Calculated properties

compound  space group  functional  result
Sr$_2$GaTaO$_6$  C2/m  DD-r²SCANH with spin-orbit coupling  excess of the smallest direct bandgap over the fundamental bandgap at the DD-r2SCANH level 0.00 eV
RbPd$_2$F$_5$  Imma  r²SCAN+rVV10  maximum local moment m$_{max}$ 1.36 Bohr magnetons; volume magnetization μ$_{0M}$ 0.00 T; energy advantage of parallel spin alignment over the best alternative arrangement -15 meV per magnetic atom